Calculated properties

Calculations on Fe4Co3Ni in P4/mmm with DFT (LDA) (remark: doubtful: it includes the strain energy of another functional's geometry) yield a heat of formation of 0.1 eV per atom.
With DFT-PBEsol, we obtain for GdScO3 in P3m1 a heat of formation of -3.5 eV per atom.
With DFT (LDA), we obtain for AgInW2O8 in I-4 (remark: doubtful: it includes the strain energy of another functional's geometry) a heat of formation of -2.0 eV per atom.
Calculations on monoclinic CoPt$_2$NiSi$_4$ in Pm with DFT-PBE yield a heat of formation of -0.6 eV per atom.
Calculations on orthorhombic NbMo$_5$IrPt in Pmm2 with PET-OMat-S (machine-learned potential) yield a heat of formation of -0.2 eV per atom.
Calculations on tetragonal NaYBiI in P4/mmm with r2SCAN+rVV10 (remark: doubtful: it includes the strain energy of another functional's geometry) yield a heat of formation of -1.2 eV per atom.
Calculations on W4Cr2CN in P-3m1 with DFT-PBE (remark: doubtful) yield a heat of formation of 0.2 eV per atom.
Calculations on rhombohedral Lu$_4$Ti$_3$O$_{12}$ in R$\bar{3}$ with DFT (LDA) (remark: doubtful: it includes the strain energy of another functional's geometry) yield a heat of formation of -3.6 eV per atom.
Calculations on tetragonal ordered Sc$_{0.8}$In$_{0.2}$N in I4/m with DFT (r2SCAN) yield a heat of formation of -1.7 eV per atom.
With DFT-PBE, we obtain for ZnTiIr2 in Fm-3m a heat of formation of -0.7 eV per atom.
With DFT-PBE, we obtain for rhombohedral Mg$_2$Zn$_3$S$_4$Se in R3m (remark: doubtful: it includes the strain energy of another functional's geometry) a heat of formation of -1.0 eV per atom.
Calculations on tetragonal HgZn$_2$PBi in P4mm with DFT (LDA) yield a heat of formation of 0.1 eV per atom.
Calculations on monoclinic Sc$_2$GeSiO$_7$ in C2/m (C2/m order with 0% unlike pairs) with SevenNet-0+D3(BJ) (machine-learned potential) yield a heat of formation of -3.0 eV per atom.
With DFT (LDA), we obtain for GeBiSbTe4 in R-3m (remark: doubtful: it includes the strain energy of another functional's geometry) a heat of formation of -0.1 eV per atom.
With PW91, we obtain for cubic Pd$_3$Te in Fm$\bar{3}$m a heat of formation of -0.2 eV per atom.
Calculations on Ga4SnO8 in C2/m with DFT-PBEsol yield a heat of formation of -1.9 eV per atom.
With r2SCAN+rVV10, we obtain for trigonal Sc$_4$GeTe$_7$ in P$\bar{3}$m1 a heat of formation of -1.2 eV per atom.
With DFT-PBE, we obtain for orthorhombic InAuO in Cmme a heat of formation of -0.3 eV per atom.
Calculations on trigonal ordered Sn$_{0.2}$Si$_{0.8}$C in P3m1 with DFT-PBE (remark: doubtful: it includes the strain energy of another functional's geometry) yield a heat of formation of 0.1 eV per atom.
With DFT-PBE, we obtain for monoclinic ScInYN$_3$ in C2/m (remark: doubtful: it includes the strain energy of another functional's geometry) a heat of formation of -1.0 eV per atom.
Calculations on cubic Zr$_4$C$_3$N in Pm$\bar{3}$m with DFT-PBE (remark: doubtful: it includes the strain energy of another functional's geometry) yield a heat of formation of -1.2 eV per atom.
Calculations on NaHNb2O6 in R3 with DFT (LDA) yield a heat of formation of -2.6 eV per atom.
Calculations on hafnium niobium oxide (HfNbO₄) in P2₁ with MACE-MPA-0 (machine-learned potential) yield a heat of formation of -3.1 eV per atom.
With DFT (LDA), we obtain for orthorhombic WNbSiGe in Pmm2 (remark: doubtful: it includes the strain energy of another functional's geometry) a heat of formation of -0.2 eV per atom.